Calculated properties

[r2SCAN] AlCu2Sc (Fm-3m, No. 225), Al_Cu^× center, 32-atom supercell, referenced to the pure elements: defect formation energy = 0.24 eV
[HSE06] ordered Ge0.4Si0.6 (I-4m2, No. 119), V_Si^× center (site 2 of 3), supercell of 30 atoms, under germanium-rich conditions (remark: doubtful: it includes the strain energy of another functional's geometry): defect formation energy = 4.26 eV